Calculated properties

DFT (LDA) run on zinc metagermanate ilmenite, point defect Au_Zn, 1-in-8 replacement finished: net spin moment of the cell = 0.999 μB, largest spin moment on one atom = 0.502 μB
DFT-r2SCAN run on A-type yttrium(III) oxide, point defect H_O (6-fold site), dopant: H, 3.7% finished: net spin moment of the cell = 1 μB, largest spin moment on one atom = 0.099 μB
WC run on InGa6N7 (R3), neutral N interstitial, 28-atom cell finished: net spin moment of the cell = 1.009 μB, largest spin moment on one atom = 0.159 μB
r²SCAN+rVV10 run on Cu3Nb2O8 (P-1), point defect Cl_O (site 3 of 4), dopant: Cl, 6.25% (remark: not the ground state) finished: net spin moment of the cell = 5 μB, largest spin moment on one atom = 0.666 μB
DFT-PBEsol run on iron orthoniobate (C2/m) finished: net spin moment of the cell = 30 μB, largest spin moment on one atom = 3.825 μB
vdW-DF-cx run on Sr3SbBr3 (Pm-3m), point defect Sb_Br (q = 0), calculated in a cell of 28 atoms (remark: doubtful: the moment doesn't fit the electron count, so bands are partly filled on this k-mesh) finished: net spin moment of the cell = 1.818 μB, largest spin moment on one atom = 1.170 μB
DFT-PBEsol run on LuH2O2Cl (Pnma), point defect N_O (site 1 of 2), 1-in-16 replacement finished: net spin moment of the cell = 1 μB
DFT (LDA) run on Cs2Te3 (Immm), point defect V_Te (q = 0) (4-fold site), calculated in a cell of 35 atoms (remark: doubtful) finished: net spin moment of the cell = 0.000 μB